| Formula | Case | Functional | Remark | Energy of the slab's highest occupied state with respect to vacuum prior to reaction [eV] | Lowest unoccupied energy level of the starting slab with respect to vacuum [eV] | Change in outward dipole moment per cell from the initial surface to the transition state [e Å] |
|---|---|---|---|---|---|---|
| a-SiO₂ (4.1 OH/nm²) | reaction O-H* + O-Ta(NtBu)(NMe2)2* → (O)2Ta(NtBu)(NMe2)* + HNMe2 (later ligand exchange; following O-H* + Ta(NtBu)(NMe2)3 → O-Ta(NtBu)(NMe2)2* + HNMe2; the grafted Ta is bonded to one O of the surface), 1.45 nm² surface cell | r2SCAN+rVV10 | one patch of a glass that a learned potential made | -5.56 | -1.30 | 0.34 |